DFT results

PtKO3 in R-3, rhombohedral / r²SCAN / local magnetic moment on Pt: 0.32 μB / local magnetic moment on O: 0.18 μB
GdSi3N5 in P2_12_12_1, orthorhombic / r²SCAN / local magnetic moment on Gd: 6.88 μB
GdCeSe4S2 in Amm2, orthorhombic / r2SCAN+rVV10 / local magnetic moment on Ce: 0.70 μB / local magnetic moment on Gd: 6.99 μB
MnPt5Sb in P4/mmm / r²SCAN / local magnetic moment on Mn: 4.16 μB
Ni2RbF6 in Fd-3m, cubic / r2SCAN+U / local magnetic moment on Ni: 1.44 μB
Cs2MnSe3 in Cmcm / r2SCAN+rVV10 / local magnetic moment on Mn: 3.21 μB
NpBaNa2F8 in I-4m2, tetragonal / r²SCAN / local magnetic moment on Np: 2.65 μB
EuFr2F4 in I4/mmm, tetragonal / r²SCAN / local magnetic moment on Eu: 6.68 μB